Calculations on HF with TFA additive at 280 °C, 3000 Pa with B3LYP-D3(BJ) saddle energies with OrbMol vibrations in Eyring rates (remark: the pressure is the additive's, beside 1,000 Pa of HF) yield an additive-assisted fraction of nitride ER of 0.78, a decimal logarithm of the rate of nitride etching in nm per minute of -1.95 and a log₁₀ S (selectivity for nitride) of 3.14.